DFT results

We ran r2SCAN on tetragonal HfAg3Zn12 [P4/mmm, tetragonal] and found that its worst-axis ρ0λ is 34.4 ×10⁻¹⁶ Ω m².
When VFe11Si4 [R-3m] is calculated with r2SCAN, the worst-axis ρ0λ is 99.1 ×10⁻¹⁶ Ω m².